Simulation summary

According to DFT (r2SCAN), Hg2GeO4 (Fddd) has a mh* along the heaviest direction of 6.61 m0, a vertical energy spacing from the valence band edge to the next band below of 0.31 eV, a closest approach in energy of the next band to the lowest conduction band in the vicinity of the CBM of 2.68 eV, a closest approach in energy of the top valence band to the next lower band around the VBM of 0.00 eV, a splitting between the spin-up and spin-down conduction band minima of 0.00 eV and an energy separation between the VBM and the opposite-spin valence band edge of 0.00 eV.

At the DFT (r2SCAN) level, NaCa4(BO3)3 (Pm) shows a ρ_calc of 3.09 g cm⁻³, a formation energy ΔEcp relative to the most competing phases of 3 meV/atom and a cohesive energy of the solid of 6.16 eV/atom. In the lab, NaCa4(BO3)3 (Ama2) shows a density of 3.056 g/cm³ (polycrystal, X-ray density, powder X-ray diffraction).

According to DFT (r2SCAN), Ti2CN (R-3m) has a ρ_calc of 5.16 g cm⁻³, a cohesive energy of the solid of 6.94 eV/atom and an electronic density of states at the Fermi level N(EF) of 0.33 per eV per atom.

According to r2SCAN, intrinsic part, bands filled at 300 K, LiMgPt3Zn (P3m1) has a spin-Hall conductivity (SHC) at the r²SCAN level of 245 ħ/e S/cm and a r2SCAN spin Hall conductivity with spin polarization parallel to the spin current of 30 ħ/e S/cm.